crystal & symmetry & system & functional & remark & result & experimental value \\
\hline
BeO & P42/mnm & - & DFT-LDA & - & onset of strong absorption (10 per μm) 8.001 eV; reflectance at 589 nm 7.297 %; refractive index at 589 nm 1.740; extinction coefficient at 589 nm 0.000; refractive index at 193 nm 1.923; extinction coefficient at 193 nm 0.000 & BeO (hexagonal, P63mc): refractive index 1.72 (at 589 nm) \\
Co2AuCuSn4 & P-3m1 & (10-10) surface, 10.5 Å film & DFT (r2SCAN) & - & mean distance to the nearest neighbour 2.551 Å; distance between the film's outermost nuclei 9.145 Å; shortest distance between two atoms 2.503 Å & - \\
HfSe3 & P21/m & Pb_Se (site 2 of 3), 1 in 24 & rVV10 & - & density of states within about 0.4 eV of the Fermi level 0.136 states/eV per atom & - \\
ordered Ta0.25Nb0.75Pd2 & Immm & - & PET-OMAD-S (machine-learned potential) & - & energy of formation -0.43 eV per atom & - \\
V9Mo & C2/m & - & DFT (r2SCAN) & - & lattice constant a 12.38 Å; lattice constant b 4.263 Å; lattice constant c 5.169 Å; density 6.812 g/cm³; mean distance to the nearest neighbour 2.549 Å; β of the conventional cell 97.74 ° & - \\
Fe2Pt & Fd-3m & Ag_Pt, 1 in 8 & PET-OMat-S (machine-learned potential) & - & substitution energy 1.03 eV & - \\
Zr2PtSi2 & C2/m & Ti_Zr, 1 in 14 & DFT (PBEsol) & doubtful: it relaxed to a cell whose proportions differ from the given one's by over 8% & density of states within about 0.4 eV of the Fermi level 0.556 states/eV per atom & - \\
CaHfIr & P4/nmm & (100) face, 11.2 Å film & hybrid DFT (HSE06) & - & computed band gap 0.00 eV & - \\
Co5Pt3Ge4 & Pm & - & DFT (r2SCAN) & - & energy of formation -0.16 eV per atom & - \\
Ta5MoN6 & P-6 & P_N, 5.56% P & DFT (PBEsol) & - & density of states within about 0.4 eV of the Fermi level 0.312 states/eV per atom & - \\
V6RuCo & Pm-3 & Ir substituting for Co, 1 in 4 & MS-PBEl & - & density of states within about 0.4 eV of the Fermi level 0.820 states/eV per atom & - \\
BaSr2Mg3O6 & C2 & - & rigid-ion Morse (force field) & - & shear modulus (Hill average) 23.21 GPa; Young's modulus (Hill average) 62.72 GPa; highest zone-centre vibration of the computed cell 685.6 cm⁻¹; energy of mixing from BaMgO2 and SrMgO2 in the P3121 structure -0.410 meV/atom; Poisson's ratio (Hill average) 0.351; longitudinal speed of sound in a polycrystal 4.957 km/s & - \\
Al6N3P2As & Pm & - & hybrid DFT (HSE06) & - & computed widest gap near the Fermi level 0.390 eV; computed gap between filled and empty levels 0.390 eV & - \\
ZnPbF6 & R-3 & (10-10) face, 7.6 Å film & DFT (PBEsol) & - & surface energy 0.55 J/m² & - \\
Ge4Se5O3 & P1 & - & LAK & doubtful: it includes the strain energy of another functional's geometry & energy of formation -0.73 eV per atom & - \\
MgHf3Pd12 & P4/mmm & neutral Hf vacancy (site 2 of 2), 32-atom cell, from the pure elements & MACE-MPA-0 (machine-learned potential) & - & defect formation energy 4.50 eV & - \\